Rh-on-Rh(211) thermal ALD (precursor: Rh(COD)(acac), reactant: HCOOH), doses: 10 Pa for 2 s then 100 Pa for 10 s, with 5 s purges, acac: acetylacetonate, cod: 1,5-cyclooctadiene
functional: a mean-field microkinetic model on optB88-vdW//rev-vdW-DF2 (worse than guessing on published processes)
remark: this model missed its lab check; every site acts as a step edge in the model; the precursor already loosens a ligand as it lands; the model has no sink for the precursor's carbon, so any that stays limits growth; self-limited growth
net growth per cycle (GPC) of Rh at 400 °C: 1.5 atoms/nm²